- low-density a-InGaZnO4 (ρ = 4.75 g/cm³), O atom (neighbours Zn at 1.85 Å (which has 3 O), Zn at 1.91 Å (4 O), In at 2.08 Å (6 O)), defect-free, quenched sample 2, 1 eV broadening, energy scale calibrated to ZnO's measured peak: r2SCAN with half a core hole (remark: such values missed their lab check; a learned potential made the glass) rising-edge energy at 0.25 Mb in the O K-edge absorption spectrum 531.27 eV, center of gravity of the O K-edge absorption from 528 to 548 eV 538.69 eV, O K-edge XAS peak position (1st of 3 peaks) 534.1 eV, absorption peak position E_peak at the O K edge (peak 2 of 3) 536.4 eV, energy position of peak 3 of 3 in the O K-edge absorption spectrum 541.2 eV
- amorphous In-Zn-O with In:Zn = 1:3, O atom (neighbours Zn at 1.91 Å (which has 5 O), Zn at 1.99 Å (4 O), Zn at 2.05 Å (4 O), In at 2.11 Å (5 O)), defect-free, quenched sample 4, 1 eV broadening, energy scale calibrated to ZnO's measured peak: r2SCAN with a full core hole (remark: such values missed their lab check; a learned potential made the glass) rising-edge energy at 0.25 Mb in the O K-edge absorption spectrum 531.72 eV, center of gravity of the O K-edge absorption from 528 to 548 eV 538.81 eV, O K-edge XAS peak position (1st of 3 peaks) 534.3 eV, absorption peak position E_peak at the O K edge (peak 2 of 3) 536.4 eV, energy position of peak 3 of 3 in the O K-edge absorption spectrum 539.6 eV
- a-InGaZnO (In:Ga:Zn = 1:1:2), O atom (neighbours Ga at 1.83 Å (which has 4 O), Zn at 1.92 Å (4 O), Zn at 1.95 Å (4 O)), defect-free, quenched sample 4, 1 eV broadening, energy scale calibrated to ZnO's measured peak: r2SCAN with half a core hole (remark: such values missed their lab check; a learned potential made the glass) rising-edge energy at 0.25 Mb in the O K-edge absorption spectrum 532.09 eV, center of gravity of the O K-edge absorption from 528 to 548 eV 538.82 eV, O K-edge XAS peak position (1st of 2 peaks) 536.9 eV, absorption peak position E_peak at the O K edge (peak 2 of 2) 539.2 eV
- a-InGaZnO (In:Ga:Zn = 1:3:6), random O atom, defect-free: LAK with a full core hole on r2SCAN geometries (remark: such values missed their lab check; a learned potential made the glass) site-averaged oxygen K-edge X-ray absorption onset for the 5 atoms bound to 1 gallium and 3 zinc (taken at 0.25 Mb after 1 eV broadening and calibration to the experimental peak of ZnO) 532.45 eV, O K-edge XAS leading-edge position at a cross section of 0.25 Mb, averaged across the 6 absorbing atoms each bonded to 1 In, 1 Ga and 2 Zn, with 1 eV broadening and energies calibrated to the measured ZnO peak 532.04 eV, site-averaged oxygen K-edge X-ray absorption onset for the 3 atoms bound to 1 indium and 3 zinc (taken at 0.25 Mb after 1 eV broadening and calibration to the experimental peak of ZnO) 531.96 eV, normalized first moment of the O K-edge absorption spectrum over 528–548 eV (1 eV broadening, calibrated to the measured ZnO peak, 32-site average) 538.55 eV, lowest of 32 site-resolved oxygen K-edge absorption centroids (taken from 528 to 548 eV, spectra broadened by 1 eV and calibrated to the experimental ZnO peak) 538.06 eV, max E_centroid across 32 sites for O K-edge XAS (528–548 eV, 1 eV broadening, calibrated on the measured ZnO peak) 538.81 eV
- a-InGaZnO (In:Ga:Zn = 3:1:2), O atom (neighbours Zn at 1.90 Å (which has 4 O), Zn at 2.03 Å (5 O), In at 2.19 Å (5 O), In at 2.29 Å (5 O)), defect-free, quenched sample 1, 1 eV broadening, energy scale calibrated to ZnO's measured peak: LAK with a full core hole on r2SCAN geometries (remark: such values missed their lab check; a learned potential made the glass) rising-edge energy at 0.25 Mb in the O K-edge absorption spectrum 531.46 eV, center of gravity of the O K-edge absorption from 528 to 548 eV 538.45 eV, O K-edge XAS peak position (1st of 2 peaks) 533.0 eV, absorption peak position E_peak at the O K edge (peak 2 of 2) 538.3 eV
- amorphous In-Ga-O with In:Ga = 1:1, O atom (neighbours In at 2.17 Å (which has 5 O), In at 2.17 Å (5 O), In at 2.19 Å (6 O), In at 2.31 Å (6 O)), defect-free, quenched sample 4, 1 eV broadening, energy scale calibrated to ZnO's measured peak: LAK with a full core hole on r2SCAN geometries (remark: such values missed their lab check; a learned potential made the glass) rising-edge energy at 0.25 Mb in the O K-edge absorption spectrum 531.46 eV, center of gravity of the O K-edge absorption from 528 to 548 eV 538.23 eV, O K-edge XAS peak position (1st of 2 peaks) 532.8 eV, absorption peak position E_peak at the O K edge (peak 2 of 2) 539.7 eV
- a-InGaZnO (In:Ga:Zn = 1:1:4), O atom (of a hydroxyl; neighbours Zn at 2.01 Å (which has 4 O), Zn at 2.09 Å (5 O), In at 2.21 Å (6 O); H at 0.974 Å; 0.97 Å from the defect) at interstitial H (charge +1; as a hydroxyl; nearest metals Zn at 2.3 Å, Zn at 2.5 Å, Zn at 2.5 Å, In at 2.6 Å and Ga at 2.7 Å), 1 eV broadening, energy scale calibrated to ZnO's measured peak: LAK with a full core hole on r2SCAN geometries (remark: such values missed their lab check; a learned potential made the glass) rising-edge energy at 0.25 Mb in the O K-edge absorption spectrum 533.81 eV, center of gravity of the O K-edge absorption from 528 to 548 eV 539.45 eV, O K-edge XAS peak position (1st of 2 peaks) 536.0 eV, absorption peak position E_peak at the O K edge (peak 2 of 2) 545.0 eV
- amorphous In-Ga-O with In:Ga = 3:1, O atom (neighbours Ga at 1.86 Å (which has 4 O), Ga at 1.88 Å (4 O), In at 2.43 Å (6 O)), defect-free, quenched sample 2, 1 eV broadening, energy scale calibrated to ZnO's measured peak: r2SCAN with a full core hole (remark: such values missed their lab check; a learned potential made the glass) rising-edge energy at 0.25 Mb in the O K-edge absorption spectrum 531.88 eV, center of gravity of the O K-edge absorption from 528 to 548 eV 538.30 eV, O K-edge XAS peak position (1st of 2 peaks) 534.2 eV, absorption peak position E_peak at the O K edge (peak 2 of 2) 539.1 eV
- a-InGaZnO (In:Ga:Zn = 1:3:2), O atom (of a hydroxyl; neighbours Zn at 2.00 Å (which has 4 O), Zn at 2.06 Å (4 O), In at 2.26 Å (5 O); H at 1.000 Å; 1.0 Å from the defect) at interstitial H (charge +1; as a hydroxyl; nearest metals Zn at 2.5 Å, In at 2.5 Å, Ga at 2.5 Å, Zn at 2.6 Å and In at 2.7 Å), 1 eV broadening, energy scale calibrated to ZnO's measured peak: LAK with a full core hole on r2SCAN geometries (remark: such values missed their lab check; a learned potential made the glass) rising-edge energy at 0.25 Mb in the O K-edge absorption spectrum 533.17 eV, center of gravity of the O K-edge absorption from 528 to 548 eV 539.80 eV, O K-edge XAS peak position (1st of 3 peaks) 534.2 eV, absorption peak position E_peak at the O K edge (peak 2 of 3) 537.0 eV, energy position of peak 3 of 3 in the O K-edge absorption spectrum 540.5 eV
- a-InGaZnO (In:Ga:Zn = 3:1:1), O atom (neighbours In at 2.01 Å (which has 5 O), In at 2.07 Å (5 O), In at 2.08 Å (6 O); 2.83 Å from the defect) at an O vacancy (charge 0; the missing O was bonded to 3 In; nearest metals In at 1.7 Å, In at 1.8 Å, In at 2.2 Å, In at 3.2 Å and Ga at 3.6 Å), 1 eV broadening, energy scale calibrated to ZnO's measured peak: LAK with a full core hole on r2SCAN geometries (remark: such values missed their lab check; a learned potential made the glass) rising-edge energy at 0.25 Mb in the O K-edge absorption spectrum 531.04 eV, center of gravity of the O K-edge absorption from 528 to 548 eV 538.67 eV, O K-edge XAS peak position (1st of 3 peaks) 533.2 eV, absorption peak position E_peak at the O K edge (peak 2 of 3) 535.6 eV, energy position of peak 3 of 3 in the O K-edge absorption spectrum 540.3 eV
- a-InGaZnO (In:Ga:Zn = 5:1:3), O atom (neighbours Zn at 2.02 Å (which has 4 O), Zn at 2.04 Å (4 O), In at 2.18 Å (5 O), In at 2.21 Å (6 O)), defect-free, quenched sample 3, 1 eV broadening, energy scale calibrated to ZnO's measured peak: r2SCAN with half a core hole (remark: such values missed their lab check; a learned potential made the glass) rising-edge energy at 0.25 Mb in the O K-edge absorption spectrum 531.34 eV, center of gravity of the O K-edge absorption from 528 to 548 eV 538.58 eV, O K-edge XAS peak position (1st of 4 peaks) 533.4 eV, absorption peak position E_peak at the O K edge (peak 2 of 4) 535.5 eV, energy position of peak 3 of 4 in the O K-edge absorption spectrum 538.7 eV, location of the 4th of 4 maxima in the O K-edge absorption cross-section 543.1 eV
- a-InGaZnO (In:Ga:Zn = 1:2:1), O atom (neighbours Ga at 1.82 Å (which has 4 O), Zn at 1.93 Å (4 O), In at 2.18 Å (6 O), Zn at 2.37 Å (5 O)), defect-free, quenched sample 3, 1 eV broadening, energy scale calibrated to ZnO's measured peak: r2SCAN with half a core hole (remark: such values missed their lab check; a learned potential made the glass) rising-edge energy at 0.25 Mb in the O K-edge absorption spectrum 532.18 eV, center of gravity of the O K-edge absorption from 528 to 548 eV 539.04 eV, O K-edge XAS peak position (1st of 3 peaks) 535.3 eV, absorption peak position E_peak at the O K edge (peak 2 of 3) 539.2 eV, energy position of peak 3 of 3 in the O K-edge absorption spectrum 545.1 eV
- a-InGaZnO (In:Ga:Zn = 2:1:1), O atom (neighbours Ga at 1.85 Å (which has 4 O), Zn at 1.87 Å (3 O), Zn at 2.00 Å (5 O)), defect-free, quenched sample 2, 1 eV broadening, energy scale calibrated to ZnO's measured peak: r2SCAN with half a core hole (remark: such values missed their lab check; a learned potential made the glass) rising-edge energy at 0.25 Mb in the O K-edge absorption spectrum 531.66 eV, center of gravity of the O K-edge absorption from 528 to 548 eV 538.87 eV, O K-edge XAS peak position (1st of 4 peaks) 533.7 eV, absorption peak position E_peak at the O K edge (peak 2 of 4) 535.5 eV, energy position of peak 3 of 4 in the O K-edge absorption spectrum 538.5 eV, location of the 4th of 4 maxima in the O K-edge absorption cross-section 541.7 eV
- a-InGaZnO (In:Ga:Zn = 5:1:6), O atom (of a hydroxyl; neighbours Zn at 2.10 Å (which has 4 O), In at 2.28 Å (5 O), In at 2.36 Å (6 O); H at 0.998 Å; 1.0 Å from the defect) at interstitial H (charge +1; as a hydroxyl; nearest metals Zn at 2.5 Å, In at 2.6 Å, In at 2.7 Å, In at 3.1 Å and Ga at 3.2 Å), 1 eV broadening, energy scale calibrated to ZnO's measured peak: r2SCAN with half a core hole (remark: such values missed their lab check; a learned potential made the glass) rising-edge energy at 0.25 Mb in the O K-edge absorption spectrum 532.65 eV, center of gravity of the O K-edge absorption from 528 to 548 eV 539.90 eV, O K-edge XAS peak position (1st of 3 peaks) 535.4 eV, absorption peak position E_peak at the O K edge (peak 2 of 3) 539.5 eV, energy position of peak 3 of 3 in the O K-edge absorption spectrum 541.6 eV
- a-Ga2O3, O atom (neighbours Ga at 1.82 Å (which has 4 O), Ga at 1.98 Å (5 O), Ga at 2.00 Å (5 O)), defect-free, quenched sample 4, 1 eV broadening, energy scale calibrated to ZnO's measured peak: LAK with a full core hole on r2SCAN geometries (remark: such values missed their lab check; a learned potential made the glass) rising-edge energy at 0.25 Mb in the O K-edge absorption spectrum 532.22 eV, center of gravity of the O K-edge absorption from 528 to 548 eV 539.04 eV, O K-edge XAS peak position (1st of 4 peaks) 533.7 eV, absorption peak position E_peak at the O K edge (peak 2 of 4) 536.9 eV, energy position of peak 3 of 4 in the O K-edge absorption spectrum 540.9 eV, location of the 4th of 4 maxima in the O K-edge absorption cross-section 546.3 eV
- amorphous In-Zn-O with In:Zn = 1:1, O atom (neighbours Zn at 1.90 Å (which has 4 O), Zn at 1.96 Å (4 O), In at 2.18 Å (5 O), In at 2.44 Å (6 O); 1.56 Å from the defect) at an O vacancy (charge +2; the missing O was bonded to 3 In and 2 Zn; nearest metals In at 2.0 Å, In at 2.4 Å, Zn at 2.5 Å, Zn at 2.7 Å and In at 2.7 Å), 1 eV broadening, energy scale calibrated to ZnO's measured peak: r2SCAN with a full core hole (remark: such values missed their lab check; a learned potential made the glass) rising-edge energy at 0.25 Mb in the O K-edge absorption spectrum 531.66 eV, center of gravity of the O K-edge absorption from 528 to 548 eV 538.34 eV, O K-edge XAS peak position (1st of 2 peaks) 533.1 eV, absorption peak position E_peak at the O K edge (peak 2 of 2) 537.6 eV
- amorphous In-Ga-Zn oxide (In:Ga:Zn = 10:1:1), O atom (neighbours Ga at 1.89 Å (which has 4 O), Zn at 2.17 Å (4 O), In at 2.18 Å (5 O), In at 2.32 Å (5 O); 2.42 Å from the defect) at an O vacancy (charge +2; the missing O was bonded to 2 In, 1 Ga and 1 Zn; nearest metals Zn at 1.9 Å, In at 2.3 Å, In at 2.5 Å, Ga at 2.5 Å and Ga at 3.6 Å), 1 eV broadening, energy scale calibrated to ZnO's measured peak: r2SCAN with a full core hole (remark: such values missed their lab check; a learned potential made the glass) rising-edge energy at 0.25 Mb in the O K-edge absorption spectrum 531.59 eV, center of gravity of the O K-edge absorption from 528 to 548 eV 538.26 eV, O K-edge XAS peak position (1st of 3 peaks) 534.0 eV, absorption peak position E_peak at the O K edge (peak 2 of 3) 537.3 eV, energy position of peak 3 of 3 in the O K-edge absorption spectrum 540.2 eV
- a-In2O3, O atom (neighbours In at 2.11 Å (which has 5 O), In at 2.12 Å (6 O), In at 2.13 Å (6 O), In at 2.34 Å (6 O)), defect-free, quenched sample 3, 1 eV broadening, energy scale calibrated to ZnO's measured peak: r2SCAN with a full core hole (remark: such values missed their lab check; a learned potential made the glass) rising-edge energy at 0.25 Mb in the O K-edge absorption spectrum 531.82 eV, center of gravity of the O K-edge absorption from 528 to 548 eV 538.11 eV, O K-edge XAS peak position (1st of 4 peaks) 533.5 eV, absorption peak position E_peak at the O K edge (peak 2 of 4) 538.0 eV, energy position of peak 3 of 4 in the O K-edge absorption spectrum 539.8 eV, location of the 4th of 4 maxima in the O K-edge absorption cross-section 546.4 eV
- a-InGaZnO (In:Ga:Zn = 4:2:3), O atom (neighbours Ga at 1.87 Å (which has 4 O), In at 2.04 Å (5 O), In at 2.19 Å (6 O)), defect-free, quenched sample 1, 1 eV broadening, energy scale calibrated to ZnO's measured peak: LAK with a full core hole on r2SCAN geometries (remark: such values missed their lab check; a learned potential made the glass) rising-edge energy at 0.25 Mb in the O K-edge absorption spectrum 532.11 eV, center of gravity of the O K-edge absorption from 528 to 548 eV 538.47 eV, O K-edge XAS peak position (1st of 2 peaks) 534.3 eV, absorption peak position E_peak at the O K edge (peak 2 of 2) 537.1 eV